Computed values

| compound | functional | result |
|---|---|---|
| Pt-terminated Pt/Ir bilayer on Ru(0001) with an imposed strain of −1.5% at T = 300 °C and P = 10000 Pa | RPBE | lowest ΔE for place exchange with the second layer 0.76 eV; O + H reaction barrier 0.61 eV; E_act for OH + H 0.24 eV |
| Pt/Ru(0001) at −2% strain, 25 °C, 1 Pa | RPBE | lowest ΔE for place exchange with the second layer 1.01 eV; O + H reaction barrier 0.70 eV; E_act for OH + H 0.29 eV |
| Pt3In/Ru(0001) under −2% strain at 25 °C and 1 Pa | RPBE | lowest ΔE for place exchange with the second layer 1.30 eV; O + H reaction barrier 0.49 eV; E_act for OH + H 0.16 eV |
| Ni3Cu/Ni(111) surface (T = 150 °C) | Our DFT code (PBE) | lowest ΔE for place exchange with the second layer 0.14 eV; energy change upon adsorption of CO -1.96 eV; atop CO C-O stretch 2037 cm⁻¹; adsorbed CO coverage 0.50 ML |
| Cu/Ru(0001), 80 °C, 100 Pa | VASP (RPBE) | lowest ΔE for place exchange with the second layer 1.32 eV; O + H reaction barrier 1.01 eV; base-10 logarithm of the cleaning time in seconds 3.10 |
| Pt/Ir(111) surface (T = 170 °C, p = 10000 Pa) | RPBE | lowest ΔE for place exchange with the second layer 0.62 eV; O + H reaction barrier 0.84 eV; E_act for OH + H 0.28 eV |
| Pt3Sn/Pt(111) at +1.5% strain, 150 °C | RPBE | lowest ΔE for place exchange with the second layer 0.42 eV |
| Cu(111) surface under −1% strain at 165 °C and 10000 Pa | VASP (RPBE) | lowest ΔE for place exchange with the second layer 0.00 eV; O + H reaction barrier 1.04 eV; E_act for OH + H 0.84 eV; base-10 logarithm of the cleaning time in seconds 0.20 |
| Cu3Pd/Cu(111) surface (T = 150 °C) | Our DFT code (PBE) | lowest ΔE for place exchange with the second layer 0.08 eV; energy change upon adsorption of CO -0.994 eV; atop CO C-O stretch 2053 cm⁻¹ |
| Pt-terminated Pt/Co bilayer on Ru(0001) with an imposed strain of +1.5% at T = 25 °C and P = 1 Pa | RPBE | lowest ΔE for place exchange with the second layer 0.45 eV; O + H reaction barrier 0.57 eV; E_act for OH + H 0.20 eV |
| −1.5% strained Pt3Ag/Re(0001) surface at 120 °C | RPBE | lowest ΔE for place exchange with the second layer 0.74 eV |
| Rh(111) surface at a temperature of 250 °C and a pressure of 100 Pa | Our DFT code (PBE) | lowest ΔE for place exchange with the second layer 0.00 eV; O + H reaction barrier 1.09 eV; E_act for OH + H 0.79 eV; base-10 logarithm of the cleaning time in seconds -2.90 |